First-principles data

[LAK] HfNbC2 (R-3m): calculated electronic band gap = 0.0 eV
[r²SCAN] PbGeSi4 (P3m1, no. 156): calculated electronic band gap = 0.0 eV
[GGA-PBE] BaAl2ZrO6 (P21/m, no. 11): calculated electronic band gap = 2.3 eV
[HSE06@PBE] Ba3HfZr2O9 (Cmmm): calculated electronic band gap = 5.1 eV
[GLLB-SC] ordered CdS0.25Se0.5Te0.25 (P3m1, no. 156): calculated electronic band gap = 0.6 eV
[optB88-vdW] BiAlS3 (R3c, no. 161), at p = 1 GPa: calculated electronic band gap = 1.3 eV
[DFT-LDA] Ti3MoN2 (Imm2, no. 44), under biaxial strain of -3% in the (100) plane: calculated electronic band gap = 0.0 eV
[LAK] KScSTe (R3m, no. 160): calculated electronic band gap = 1.2 eV